With rev-vdW-DF2//r²SCAN+rVV10, we obtain for N-adsorbed Mo(110) (θ = 1.2 N/nm², initially adsorbate-free surface) (cell area 0.84 nm²) (remark: r2SCAN+rVV10 missed its lab check on level shifts) a work function of 4.89 eV and a change in work function from the unmodified surface of 0.12 eV. With rev-vdW-DF2, we obtain for an adlayer of dmpd on Ru(10-15) (1.69 nm² cell, dmpd: 2,4-dimethylpentadienyl) a work function (0.6 per nm²) of 4.40 eV, a mean Bader charge per adsorbate (0.6 per nm²) of -0.45 e, a work function (1.2 per nm²) of 4.01 eV, a mean Bader charge per adsorbate (1.2 per nm²) of -0.50 e, a work function (1.8 per nm²) of 3.78 eV and a mean Bader charge per adsorbate (1.8 per nm²) of -0.50 e.